Calculated properties

[DFT-r2SCAN] N on O's site with added H near the interface of amorphous Al2O3 on β-Ga2O3(-201), 1.1 Å into the β-Ga2O3 from interface 1 (remark: one site in one model; the passivant doesn't stay bonded at the defect; includes a wider rearrangement of the stack; not checked against measurements): binding energy (positive if bound) relative to interstitial H 4.3 Å into the β-Ga2O3 (Fermi level at the VBM of β-Ga2O3) = 0.53 eV